Computed values

According to HSE, Cd$_{\mathrm{Si}}$ in orthorhombic disilicon dinitride oxide (Si$_2$ON$_2$) (Cmc2$_1$, #36) (remark: this charge state isn't settled) has a closest cadmium–oxygen distance, charge state +4 of 2.22 angstrom, an off-center displacement of Cd (charge state +4) of 2.92 angstrom, a closest cadmium–oxygen distance, charge state +2 of 2.08 angstrom, an off-center displacement of Cd (charge state +2) of 2.12 angstrom, a closest cadmium–oxygen distance, charge state 0 of 1.98 angstrom and an off-center displacement of Cd (charge state 0) of 0.49 angstrom.